{"formula": "CaEu2Ag2 intermetallic", "sg": "Cmmm", "case": "(010) face", "xc": "RPBE", "remark": "on the Ca side of (010), next to Ca and Eu", "RPBE activation energy for N2* dissociation [eV]": 1.50, "dissociative chemisorption energy of N2 with fragments on neighbouring sites at the RPBE level [eV]": -2.38}
{"formula": "SiAs2Te4", "sg": "P42/m", "xc": "HSE", "theoretical minimum direct band gap [eV]": 1.50, "theoretical Eg^SOC [eV]": 1.33}
{"formula": "HfW7", "sg": "C2/m", "case": "(021) surface", "xc": "r²SCAN", "γ_surf [J/m^2]": 3.49}
{"formula": "ZrRuTe (zirconium ruthenium telluride)", "sg": "Pnma", "case": "(201) face", "xc": "r²SCAN", "γ_surf [J/m^2]": 1.05}
{"formula": "CuNiO2 (copper nickel oxide)", "sg": "I41/amd", "xc": "r2SCAN+U", "average volume per atom [Å³/atom]": 9.4}
{"formula": "Co5Cr2W2TiGe5", "sg": "Imm2", "case": "(010) face", "xc": "r²SCAN", "remark": "on (010), N next to Co and Cr, H to Cr and Ge", "r2SCAN energy of NH3 fragments coadsorbed on neighboring sites [eV]": -1.39}
{"formula": "LiYH4 (lithium yttrium hydride)", "sg": "P2/c", "xc": "r²SCAN", "formation energy from the elements [eV per atom]": -0.53}
{"formula": "diniobium carbide", "sg": "P-3m1", "case": "(0001) face", "xc": "r2SCAN+rVV10", "workfunction [eV]": 4.72}
{"formula": "SrRhGe3 (strontium rhodium germanide)", "sg": "P4/nmm", "xc": "r²SCAN", "elastic shear modulus [GPa]": 22, "elastic modulus [GPa]": 61}
{"formula": "TiWC2", "sg": "P63/mmc", "xc": "r²SCAN", "elastic shear modulus [GPa]": 233, "elastic modulus [GPa]": 566}
{"formula": "β-copper aluminum oxide", "xc": "HSE", "theoretical minimum direct band gap [eV]": 1.94, "theoretical density [g/cm^3]": 4.58, "energy above the lowest-energy combination of other phases [meV atom⁻¹]": 154, "experiment": "CuAlO2 (rhombohedral, R-3m): density 5.104 g/cm³ (X-ray)"}
{"formula": "Ce4CuO9 (cerium copper oxide)", "sg": "Fmmm", "xc": "r²SCAN", "average volume per atom [Å³/atom]": 13.1}